Calculated properties

crystal & symmetry & system & method & remark & highest stable defect charge state [e] & lowest thermodynamically stable charge state [e] \\
\hline
wurtzite AlN & P63mc & Sn on Al's site & DD-RSH-CAM & this method missed its lab check & 1 & -1 \\
rhombohedral AlF$_{3}$ & - & oxygen atom occupying a fluorine lattice site (OF) & DD-RSH-CAM & this method missed its lab check & 1 & -1 \\
yttrium aluminum nitride (YAl$_{3}$N$_{4}$) & Cm & sodium at an interstitial site (Na$_\text{i}$), ordered phase of the alloy & r2SCAN with HSE06 band edges & a lower state may be missing; a further charge may be stable & 1 & 0.00 \\
cubic SrTiO3 & Pm-3m & H on O's site & DD-RSH-CAM & a further charge may be stable; this method missed its lab check & 1 & 0.00 \\
Hf1 O4 Si1 & I4$_{1}$/amd & gallium atom occupying a hafnium lattice site (GaHf) & HSE06 & not checked against measurements & 1 & -3 \\
zinc oxide (ZnO) & - & rhodium atom occupying a zinc lattice site (RhZn) & HSE06 & - & 2 & 0.00 \\
HfZrO4 & P-1 & interstitial Ti, an ordered alloy & DD-RSH-CAM & a lower state may be missing; a further charge may be stable; this method missed its lab check & 4 & 0.00 \\
2H-WS2 & P63/mmc & interstitial Ti & r2SCAN+rVV10 with HSE06 band edges & a lower state may be missing; a further charge may be stable & 2 & 0.00 \\